DFT results

hybrid DFT (HSE06) predicts that Hf-site Sc adjacent to Hf-site Ta in HfO<sub>4</sub>Zr (Pc, monoclinic) (polar orthorhombic, layer-by-layer Hf/Zr ordering on (001), defect charge +1, total spin 1/2, defect point group ≈ C1) has a net spin on all the Hf atoms of -0.01 electrons, a net spin on all the O atoms of 1.04 electrons, a net spin on all the Sc atoms of -0.01 electrons, a net spin on all the Ta atoms of 0.00 electrons and a net spin on all the Zr atoms of -0.02 electrons.
hybrid DFT (HSE06) gives Hf-site Sc adjacent to Hf-site Sn in monoclinic HfO<sub>2</sub> (P2<sub>1</sub>/c, monoclinic) (defect charge 0, electron spin 1/2, point symmetry ~C1) a net spin on all the Hf atoms of -0.03 electrons, a net spin on all the O atoms of 1.04 electrons, a net spin on all the Sc atoms of -0.01 electrons and a net spin on all the Sn atoms of 0.00 electrons.